Simulation summary

According to rev-vdW-DF2, CH2CH2OH adsorbed on the Ir(111) surface with 1.9 preadsorbed EtCp ligands per nm² (1.61 nm² cell) has a minimum bond length from adsorbed-species carbon to surface iridium of 2.12 angstrom, a minimum bond length from adsorbed-species oxygen to surface iridium of 2.30 angstrom, a longest carbon-hydrogen bond length in the adsorbate of 1.11 angstrom, a length of the C–C bond in the adsorbed state of 1.51 angstrom, a d(C–O) in the adsorbate of 1.46 angstrom and a d(O–H) in the adsorbate of 0.99 angstrom.